First-principles data

Task: estimate the r2SCAN result for the (211) facet of NiAl (nickel monoaluminide) (Pm-3m) (16.3 Å thick slab, relaxed (1×1) surface cell, cleaved between planes 1.17 Å apart, both surfaces terminated by Ni and Al, Ni atom 0.14 Å below the topmost atom).
Answer: outward relaxation relative to the bulk-terminated position -0.19 Å, in-plane shift Δr∥ from the bulk lattice site 0.13 Å, Bader charge -1.70 e and shortest Ni-Al interatomic distance 2.315 Å

Task: estimate the PBEsol result for the open step along [11-2] on the N-terminated (111) surface of TiN (titanium(III) nitride) (Fm-3m) (unreconstructed, one layer high, from the vicinal (153) surface with terraces 4.5 Å wide, second lowest-energy edge termination in PBEsol at midway chemical potentials, whose least coordinated atom is N with 2 neighbours, stoichiometric, for the N atom with 3 neighbours within 2.53 Å).
Answer: atomic shift from the bulk-truncated position perpendicular to the vicinal plane (positive toward the vacuum) -0.15 Å and average bond length change relative to bulk -9.3 %

Q: What does PBEsol give for the step along [010] on the (100) surface of Cu (Fm-3m) (unreconstructed, one layer high, from the vicinal (401) surface with terraces 7.1 Å wide, for the Cu atom with 6 neighbours within 3.03 Å)?
A: The atomic shift from the bulk-truncated position perpendicular to the vicinal plane (positive toward the vacuum) is -0.13 Å, the average bond length change relative to bulk is -2.6 % and the occupied d-band center relative to the Fermi level is -2.30 eV.

Q: What does PBEsol give for the ledge along [1-11] on the (110)-oriented surface of RuAl (ruthenium monoaluminide) (Pm-3m) (Ru atom coordinated by 8 atoms within 3.09 Å, non-reconstructed (6 5 -1) vicinal with single-height steps separating terraces of width 13.4 Å)?
A: The atomic shift from the bulk-truncated position perpendicular to the vicinal plane (positive toward the vacuum) is -0.18 Å, the average bond length change relative to bulk is -2.7 % and the occupied d-band center relative to the Fermi level is -1.84 eV.